Calculated properties

With r2SCAN+rVV10, we obtain for FrCeSe2 [R-3m] an electron effective mass of 3.40 m0.
Calculations on Hf2FeCoIr2Al2 [P-4m2] with r2SCAN meta-GGA yield a minimum cobalt–aluminum bond distance d_min of 2.67 Å, a minimum hafnium–iron bond distance d_min of 2.67 Å, a minimum hafnium–iridium bond distance d_min of 2.67 Å and a minimum iridium–aluminum bond distance d_min of 2.67 Å.
With r2SCAN meta-GGA, we obtain for Sc4BSe3 [Cmmm] an imaginary part of the interband dielectric function at 0.5 eV of 5.3, an imaginary part of the interband dielectric function at 0.75 eV of 2.2, an imaginary part of the interband dielectric function at 1 eV of 5.9, an imaginary part of the interband dielectric function at 1.25 eV of 10, an imaginary part of the interband dielectric function at 1.5 eV of 13 and an imaginary part of the interband dielectric function at 2 eV of 8.4.
Calculations on AgMgLaSi2 [I-4m2] with r2SCAN meta-GGA yield a distance between nearest silicon atoms of 2.36 Å, a minimum silver–silicon bond distance d_min of 2.67 Å, a minimum magnesium–silicon bond distance d_min of 2.67 Å and a minimum lanthanum–silicon bond distance d_min of 3.27 Å.
With r2SCAN+rVV10, we obtain for YbKSe2 [R-3m] a B/G ratio of 1.73, a P-wave velocity VP of 3.58 km s⁻¹, a transverse acoustic velocity of 2.05 km s⁻¹, a mean acoustic wave velocity of 2.27 km s⁻¹, a θD of 223 K and a minimum phonon thermal conductivity of 0.46 W/(m K).
Calculations on C11H16O2 [P21] with r2SCAN+rVV10 yield a formation energy from the elements of -0.23 eV atom⁻¹.
Calculations on Pt3RhY4 [Pmm2] with r2SCAN meta-GGA yield an unscreened Drude plasma energy of 4.10 eV, a smallest principal Drude plasma energy ħω_p of 2.93 eV, a ħω of the lowest plasmon of 11.73 eV, a solar absorptance of an opaque sample of 45 %, a daylight transmittance of a 10 nm film of 25 % and a width of the hyperbolic region of 0.00 eV.
Calculations on BaMgB12 [Fm-3m] with r2SCAN meta-GGA yield a Ba 5p electron count per atom (filled states) of 5.9, a band center ε_5p − E_VBM of occupied Ba states of -12.28 eV, a B 2p electron count per atom (filled states) of 2.6 and a band center ε_2p − E_VBM of occupied B states of -4.41 eV.
Calculations on C20H14Cl2 [P21/c] with HSE06 hybrid DFT yield a computed Eg^dir of 3.20 eV and a computed band gap in the presence of spin-orbit coupling of 3.14 eV.
With r2SCAN meta-GGA, we obtain for HfCa7N6 [Ibam] a C44 of 45.8 GPa, a C55 of 38.7 GPa and a C66 of 38.0 GPa.
Calculations on GaFe6Ge [P4/mmm] with r2SCAN meta-GGA yield a colour parameter L* of 78, a color coordinate a* of -1, a b* of 1 and a C* value in CIELAB color space of 1.
Calculations on Te2SO4F6 [P212121] with r2SCAN meta-GGA yield a volume per atom of 15.3 Å^3/atom.
With r2SCAN meta-GGA, we obtain for CaBaGe2 [Pnma] a solar absorptance of an opaque sample of 60 %, a daylight transmittance of a 10 nm film of 28 %, a width of the hyperbolic region of 0.00 eV and a mean imaginary dielectric constant ε₂ due to interband transitions at wavelengths of 800 to 2500 nm of 12.
With r2SCAN meta-GGA, we obtain for Al3Ti10Sb3 [P-62m] a Sb 5p electron count per atom (filled states) of 3.7 and an occupied Sb 5p band center relative to the Fermi level of -4.00 eV.
Calculations on YAuTe2 [Cm] with r2SCAN+rVV10 yield an incompressibility of 33 GPa.
With r2SCAN meta-GGA, we obtain for In4Pd2Sc3 [P-6] an incompressibility of 92 GPa.
Calculations on MgAg12Al3 [P4/mmm] with r2SCAN meta-GGA yield a plasma frequency of 7.60 eV, a Fermi velocity vF (rms) of 11.4 ×10⁵ m/s, a product of resistivity and mean free path of 10.1 ×10⁻¹⁶ Ω m², a lowest Drude plasma frequency of 7.36 eV, a maximum plasma frequency of 7.72 eV and a product of bulk resistivity and mean free path (ρ0λ) along the optimal axis of 9.68 ×10⁻¹⁶ Ω m².
Calculations on PtPd3Ca2As4 [P-4m2] with r2SCAN meta-GGA yield a worst-axis ρ0λ of 32.8 ×10⁻¹⁶ Ω m².
Calculations on Sn2La6Ge [Amm2] with r2SCAN meta-GGA yield a volume per atom of 32.4 Å^3/atom.
With r2SCAN+U, we obtain for MgCu3K4F12 [Cmmm] a K 3p electron count per atom (filled states) of 6.0, a band center ε_3p − E_VBM of occupied K states of -11.06 eV, a Cu 3d electron count per atom (filled states) of 9.1, a band center ε_3d − E_VBM of occupied Cu states of -3.54 eV, a F 2p electron count per atom (filled states) of 5.8 and a band center ε_2p − E_VBM of occupied F states of -3.08 eV.
Calculations on TiZn4 [Imma] with r2SCAN meta-GGA yield an electric field gradient (EFG) Vzz at titanium nuclei of -2.78 ×10²¹ V/m², a Ti quadrupolar asymmetry parameter ηQ of 0.03, a magnitude of the Ti quadrupole coupling constant of 16.6 MHz and a highest ν_NQR(Ti) of 3.56 MHz.
Calculations on VRhTe4 [Cm] with r2SCAN+rVV10 yield a V spin moment magnitude (with SOC) of 1.43 Bohr magnetons.
Calculations on GaAu2La8 [C2/m] with r2SCAN meta-GGA yield a mean net atomic charge of La from Bader analysis of 0.77 e, a mean net atomic charge of Au from Bader analysis of -2.13 e and a mean net atomic charge of Ga from Bader analysis of -1.87 e.
With r2SCAN meta-GGA, we obtain for InTiPd2 [Fm-3m] a plasma frequency of 3.96 eV, a Fermi velocity vF (rms) of 3.40 ×10⁵ m/s and a product of resistivity and mean free path of 11.4 ×10⁻¹⁶ Ω m².
Calculations on RhNi2Mo [Pnma] with r2SCAN meta-GGA yield a volume per atom of 12.4 Å^3/atom.
Calculations on SrSb2 [Pnma] with r2SCAN+rVV10 yield an electric field gradient (EFG) Vzz at strontium nuclei of 1.61 ×10²¹ V/m², a Sr quadrupolar asymmetry parameter ηQ of 0.15, a magnitude of the Sr quadrupole coupling constant of 11.9 MHz and a highest ν_NQR(Sr) of 1.97 MHz.
With r2SCAN+U, we obtain for Rb3La2PuO6 [C2/m] an electric field gradient (EFG) Vzz at lanthanum nuclei of 20.1 ×10²¹ V/m², a La quadrupolar asymmetry parameter ηQ of 0.03, a magnitude of the La quadrupole coupling constant of 100 MHz and a highest ν_NQR(La) of 21.5 MHz.
Calculations on ZnAuO2 [P-1] with r2SCAN meta-GGA yield an energy above the ground-state hull of 86 meV/atom, an E_coh per atom of 3.46 eV atom⁻¹, a density of 9.84 g/cc and an E_form (SOC) of -0.821 eV atom⁻¹.
Calculations on IrIn10S10 [Pbam] with r2SCAN+rVV10 yield an orbital-resolved DOS at EF for In 5s (eV⁻¹ per In atom) of 0.027, an orbital-resolved DOS at EF for In 5p (eV⁻¹ per In atom) of 0.025, an orbital-resolved DOS at EF for Ir 5d (eV⁻¹ per Ir atom) of 0.012 and an orbital-resolved DOS at EF for S 3p (eV⁻¹ per S atom) of 0.038.
Calculations on WScAcO6 [P-31c] with HSE06 hybrid DFT yield a computed Eg^dir of 4.84 eV, a computed band gap in the presence of spin-orbit coupling of 4.69 eV and a computed min. direct gap (incl. SOC) of 4.69 eV.
Calculations on Ir5TaSc4 [P4/mmm] with r2SCAN meta-GGA (remark: elastically unstable) yield a C11 of 153 GPa, a C12 of 261 GPa, a C13 of 142 GPa, a C33 of 271 GPa, a C44 of 80.9 GPa and a C66 of 85.8 GPa.
Calculations on TiMgSc2N [P4/mmm] with r2SCAN meta-GGA yield an electric field gradient (EFG) Vzz at nitrogen nuclei of -0.74 ×10²¹ V/m², a N quadrupolar asymmetry parameter ηQ of 0.00, a magnitude of the N quadrupole coupling constant of 0.368 MHz and a highest ν_NQR(N) of 0.276 MHz.